Computed values

| formula | symmetry | case | method | remark | result |
|---|---|---|---|---|---|
| Si0.5Ge0.5(100) passivated with OH on the Si end and H on the Ge end of every dimer, switching sides from one dimer to the next in the row | - | Mo atom (in Cl2HMoO2; bonded to 2 O, H and 2 Cl, and to Ge of the surface) of reacted MoO2Cl2 (split into Cl2MoO (on Ge and H) and O (on Ge and Si)), surface coverage 0.82 nm⁻² | HSE06 ΔSCF on r2SCAN+rVV10 geometries | its lab check passed, but had no case like this; one random arrangement of the alloy; its calibration, in a metal, may not carry over; other products may be lower; less sure, as electrons probably drifted into a level that the hole pulls down; less sure for a transition metal in a compound | Mo 3d5/2 binding energy (referenced to the vacuum level of the adsorbate-free surface, calibrated to one measured line) 234.97 eV |
| Ga-Zn-O in the amorphous phase (Ga:Zn at. ratio 1:2) | - | Ga atom (neighbours O at 1.79, 1.83, 1.92 and 1.93 Å; nearest metal Zn at 2.93 Å; 2.41 Å from the defect) at interstitial H (charge +1; as a hydroxyl; nearest metals Ga at 2.4 Å, Zn at 2.5 Å, Zn at 2.6 Å, Ga at 2.8 Å and Zn at 3.1 Å) | r2SCAN ΔSCF | not checked against measurements; a learned potential made the glass; without the cell's charged background, about 0.2 eV higher per unit of positive charge | XPS chemical shift ΔEb of the Ga 2p level relative to its mean in the defect-free film 0.42 eV |
| Si32P4O74 model of phosphosilicate glass with one phosphorus atom per eight silicon atoms | - | one CH4 molecule, lowest-energy interstitial site of one cell, centre 3.27 Å from the nearest pristine host atom, shortest contact with the host H···O 2.67 Å, static configuration | r2SCAN+rVV10 | the glass is a bond-switching model | atoms-in-molecules (AIM) net molecular charge 0.00 e; r_max (longest bond in the molecule) 1.092 angstrom; Δr_max of the host atoms 0.05 angstrom; ΔE_strain of the amorphous host 0.01 eV |
| In-Zn-O in the amorphous phase (In:Zn at. ratio 1:3) | - | Zn atom (bonded to 4 O at 1.89 to 2.07 Å), defect-free quenched configuration #2 | HSE06 on r2SCAN geometries | such values missed their lab check; a learned potential made the glass | ⁶⁷Zn NQCC (C_Q) -19.1 MHz |
| gas-phase dissociative ionization e⁻ + GaMe(tBu) → GaMe + tBu⁺ + 2 e⁻ | - | - | PBE0-D3(BJ)//ωB97X-D3(BJ) | not checked against measurements | thermodynamic energy threshold E_thr at 0 K 7.68 eV |
| interstitial O in amorphous In-Ga-Zn oxide (In:Ga:Zn = 1:2:1) | - | at a site where it rests at charge 0 as a peroxide ion, with O bonded to Ga at 1.87 Å, Zn at 2.22 Å, and O bonded to Zn at 1.96 Å, In at 2.15 Å | r2SCAN | a learned potential made the glass; not checked against measurements, and a related check on crystals missed; a single hole may be bound too weakly; one site in one model | effective U parameter (correlation energy) -0.54 eV |
| gas-phase reaction Mo(OEt)6 + H2O → Mo(OH)(OEt)5 + EtOH | - | - | r2SCAN-D4//PBE0-D3(BJ) | not checked against measurements | reaction enthalpy ΔHr at T = 298 K 24.4 kJ mol⁻¹ |
| B3-type Al0.67Sc0.33N:Hf with cation-site occupancies of 18.8% Hf and 6.25% compensating vacancies | - | cell and ions relaxed to zero stress, single Al20Sc16Hf9N48 SQS cell | r2SCAN+rVV10 | - | mean Bader net atomic charge on scandium 1.87 e; mean Bader net atomic charge on aluminum 2.48 e; mean Bader net atomic charge on hafnium 2.30 e; mean Bader net atomic charge on nitrogen -2.09 e |
| cubic Mo (molybdenum) | Im-3m | unsupported Ø 1.27 nm nanowire with [110] axial orientation, made, 36 atoms per unit cell | PBEsol on rescaled r2SCAN geometries | not checked against measurements | per-atom excess energy E_exc vs. bulk (0 K) 1.034 eV per atom; (E − E_bulk)/A at 0 K (A the nominal surface area) 3.41 J/m2 |
| gas-phase reaction MgCp(NiPr2) → MgCp + NiPr2 | - | - | PBE0-D3(BJ) | - | d(Mg-N) to the leaving ligand in the reactant 1.916 angstrom; total Mayer-Wiberg bond order to the leaving ligand 0.42; inverse compliance constant of the breaking bond 244 N/m; q_Bader(LG), reactant (LG = leaving group) -0.84 e; bond snapping energy (electronic, unrelaxed fragments) 298 kJ mol⁻¹ |
| gas-phase reaction Al(iPr-amd)(C2H5)2 → Al(iPr-amd)(C2H5) + C2H5 | - | iPr-amd: N,N'-diisopropylacetamidinate | r2SCAN+rVV10//PBE0-D3(BJ) | not checked against measurements | reaction enthalpy ΔrH at T = 298 K 302.7 kJ mol⁻¹ |
| N2H4 adsorbed on W(110)-(2×1)-O with 0.5 ML O in threefold hollows | - | not dissociated, surface concentration 0.88E14 cm-2 | rev-vdW-DF2 | - | length of the shortest adsorbate-to-surface N-W bond 2.29 angstrom |
| otherwise H-covered GaN(0001) | - | reaction OH* + H* → O* + H2(g) (elimination from an adsorbed fragment; the group's H leaves with the other site's H) at two neighbouring top atoms (Ga-OH and Ga-H), H on three top atoms in four, 1.05 nm² cell | r2SCAN+rVV10 | the surface rearranged as it relaxed | transition-state interatomic distance of the H–H bond made in the reaction 0.82 angstrom; d(O–H) at the TS (bond cleaved) 1.68 angstrom; d(Ga–H) at the TS (bond cleaved) 1.94 angstrom; lower bound on the size of the imaginary frequency along the reaction coordinate at the TS 470 cm^-1 |
| (001) face of silicon (2×1 structure, rest of the surface covered with H) | - | band of the symmetric Ge-Si stretch of Si bonded to two Cl and two Ge (mixed with the symmetric Si-Cl stretch of Cl bonded to Si; motion of the slab's own bonds; one mode per cell) at the reacting site after the step SiCl2(g) → SiCl2* (at the two atoms of one dimer (bare Ge and bare Ge)), 2.4 nm² per periodic cell | r2SCAN+rVV10 | the product may have lower forms; less sure, as it couples to atoms that were held | assigned motion's contribution to the vibrational band 47 % |
| a-Al2O3 (7.2 OH/nm²) | - | tricarbonyl(trimethylenemethane)ruthenium adsorbed on a full inhibitor layer of butylphosphonic acid (bound by BuPO3H2 + OH* → PC4H10O3* + H2O; 5.4 per nm²), in-plane cell area 1.11 nm² | transition-state theory on optB88-vdW//r2SCAN+rVV10 | not checked against measurements; one patch of a glass that a learned potential made; the reference layer relaxed to a lower form; the slab has a lower form; with estimated vibrations | log10 of the first-order rate constant for molecular desorption in s⁻¹ at 150 °C 10.0; log10 of the first-order rate constant for molecular desorption in s⁻¹ at 250 °C 11.4; log10 of the first-order rate constant for molecular desorption in s⁻¹ at 350 °C 12.4 |
| the reaction Ru(C2H5)Cp(CO)2* → Ru(cyclo[CCHCHCHCH])(C2H5)(CO)2* + H* on Ru(0001) precovered with 10.1 O per nm² | - | 1.59 nm² cell | optB88-vdW//rev-vdW-DF2 | the same calculation in rev-vdW-DF2 missed its lab check on clean surfaces' barriers | activation energy from the adsorbed reactant 1.08 eV |
| gas-phase dissociation TaO(OMe)2 → Ta(OMe)2 + O | - | - | B2GP-PLYP-D3(BJ)//ωB97X-D3(BJ) | not checked against measurements; a ground state's spin is unsure | bond strength (BDE, 0 K) 7.79 eV |
| an isolated pair of neutral B and Hf atoms | - | lowest electronic state found, relative to the separate atoms | scalar-relativistic CCSD(T) | not checked against measurements | interaction energy at a separation of 0.5 Å 561.5 eV; interaction energy at a separation of 0.6 Å 315.4 eV |
| AlH3F* dissociation to AlH2F* + H* on the IrAl(110) surface exposing both Al and Ir | - | - | rev-vdW-DF2 | this method puts whole depositions too far uphill; a bond is so stretched that an adsorbate may be little more than its pieces | ΔrE for separately adsorbed species -0.43 eV |
| InGaZnO4 with an amorphous structure | - | H atom (of a hydroxyl; nearest O at 0.975 and 1.92 Å; its O has Ga at 1.92 Å (which has 4 O), Zn at 2.16 Å (5 O)) at interstitial H (charge +1; as a hydroxyl; nearest metals Ga at 2.3 Å, Zn at 2.4 Å, Zn at 2.6 Å, In at 2.8 Å and In at 2.8 Å) | r2SCAN | such values missed their lab check, which had only other elements; a learned potential made the glass; includes a lasting rearrangement of the glass | C_Q (e²qQ/h) of ²H 0.266 MHz; ηQ 0.01 |
| Y:HfO2, tetragonal P42/nmc, 6.25% cation-site substitution with 1.56% compensating and 1.56% additional uncompensated O-site vacancies | - | cell and ions relaxed to zero stress, single Hf30Y2O62 SQS cell | HSE06 | not checked against measurements; the tetragonal cell is distorted, and is tetragonal only on average | direction-averaged optical permittivity 4.51 |
| S substituting for Si at the coincidence interface of C54 TiSi2(001) with Ti-terminated TiN(111) | - | substituting for Si 1.3 Å from the interface plane, one solute atom per 1.38 nm², matched at 7:19 surface cells, rotated by 4.2°, TiN strained by -3.1% and -3.6%, with a the shortest axis and c the longest | r2SCAN | not checked against measurements; an idealized interface, with no sites tried inside the TiN; may not be fully relaxed; the host has moments that may be an artifact; the interface was relaxed in a higher electronic state | impurity segregation energy with respect to a substitutional lattice site in bulk TiSi2 (negative if bound) -0.56 eV |
| Laves phase Mg2Cu3Si | - | geometry optimized at the r²SCAN level | LAK + Boltzmann transport with a constant mean free path | the same calculation in r2SCAN missed its lab check; so anisotropic that a polycrystal's value can lie far from the mean | apparent Hall density at T = 295 K based on the magnitude of the average RH 4.51 ×10²² cm⁻³; μH/λ at 295 K (mean free path λ in nm) 0.946 cm²/Vs |
| zinc-blende gallium arsenide | F-43m | Si_i, defects of charge +2 at 1 × 10²⁰ cm⁻³, no scattering by free electrons or holes | r2SCAN + T-matrix and Boltzmann transport | this method missed its lab check on dopants that give free carriers; the defect's scattering is probably a little low | average phonon-defect relaxation rate 1/τ at 0.5 THz, force-constant change only 0.0082 ns⁻¹; average phonon-defect relaxation rate 1/τ at 1 THz, force-constant change only 0.15 ns⁻¹; average phonon-defect relaxation rate 1/τ at 1.5 THz, force-constant change only 1.9 ns⁻¹; average phonon-defect relaxation rate 1/τ at 2 THz, force-constant change only 27 ns⁻¹; average phonon-defect relaxation rate 1/τ at 3 THz, force-constant change only 68 ns⁻¹; average phonon-defect relaxation rate 1/τ at 4 THz, force-constant change only 350 ns⁻¹ |
| hydroxylated m-ZrO2(-111) with 4.5 × 10¹⁴ bridging OH/cm² | - | reaction O-H* + HfCp(NMe2)3 → O-Hf(NMe2)3* + CpH (HfCp(NMe2)3 = (cyclopentadienyl)tris(dimethylamido)hafnium), in-plane cell area 1.33 nm² | r2SCAN+rVV10 | this method missed its lab check on barriers; a lower, reacted state exists; includes a rearrangement of the surface; other bonds change too | ETS − EIS, with the adsorbed state as initial state (IS) 0.63 eV |
| cubic Ir (iridium) | Fm-3m | Sc_Ir at the unstable stacking fault along the 1/6[11-2] slip path on (111) | RPBE on r2SCAN geometries | not checked against measurements | ΔE_seg (site adjacent to the fault plane, nearest position, negative = segregation favored) -0.170 eV |
| a-TiO2 (4.1 OH/nm²) | - | reaction O-H* + Hf(NMe2)4 → O-Hf(NMe2)3* + HNMe2 (Hf(NMe2)4 = tetrakis(dimethylamido)hafnium) at a full inhibitor layer of pyridine (bound by pyridine + H* → C5H6N*; 1.4 per nm²), less one molecule per cell,, 1.46 nm² periodic slab, gas held at 10 Pa | transition-state theory on rev-vdW-DF2//r2SCAN+rVV10 | not checked against measurements; from a constrained structure, not a true saddle; one patch of a glass that a learned potential made; with estimated vibrations | Arrhenius activation energy Ea with the adsorbed state as initial state, T = 250 °C 0.02 eV; common logarithm of the forward reaction rate coefficient (per second, from the adsorbed state) at 250 °C 12.9; base-10 logarithm of the reverse rate coefficient in s⁻¹ at 250 °C 3.7; log10 of the reaction probability per surface collision at 250 °C 0.0 |
| fluorinated wurtzite ZnO(10-10), with 11.9 F per nm² | - | ligand transfer F* + SiCl4 → Cl* + SiFCl3, which hands Cl to a top Zn atom (originally bonded to 4 F and 1 O), 1.34 nm² cell | r2SCAN+rVV10 | not checked against measurements; the surface is metastable, as it has a lower form | initial-state adsorption energy E_ads (negative values indicate binding) -0.54 eV; overall reaction energy, separated reactants to separated products -1.08 eV; reaction energy from the separated reactants to the adsorbed products, before desorption -1.54 eV; desorption energy of the volatile product 0.46 eV |
| MoNI3* → MoNI2* + I* on the Mo/N-terminated β-Mo2N(001) surface | - | - | rev-vdW-DF2 | this method puts whole depositions too far uphill; the program warned about an electronic state | ΔrE for separately adsorbed species -0.45 eV |
| coherent epitaxial Al film on Re(0001) | - | - | RPBE | the same calculation in r2SCAN+rVV10 missed its lab check on wetting | wetting energy per atom for monolayer 1 (relative to unstrained bulk metal, negative if wetting is favorable) -0.83 eV; per-atom energy of added monolayer 2 with the unstrained bulk metal as zero -0.13 eV; per-atom energy of added monolayer 3 with the unstrained bulk metal as zero 0.07 eV; change in surface energy on adding the first monolayer, relative to the bulk metal -1.97 J/m2; energy released per atom on forming the first monolayer from free gas-phase atoms (positive if exothermic) 3.98 eV; energy per atom to bury the first monolayer beneath the top substrate layer 0.74 eV |
| CrB-type vanadium monoboride | - | - | RPBE + Boltzmann transport | the same calculation in r2SCAN missed its lab check | ρph along the a axis at 673 K 38.8 micro-ohm cm; phonon-limited electrical resistivity along b at 673 K 26.3 micro-ohm cm; c-axis phonon-limited resistivity at 673 K 26.2 micro-ohm cm; average electrical resistivity over crystal directions at 673 K, phonon scattering only 29.4 micro-ohm cm |
| rhombohedral BTO | - | B_Ba | DD-RSH-CAM | a further charge may be stable; this method missed its lab check | q_max (stable charge states) 1 e; lowest stable charge state q 0.00 e |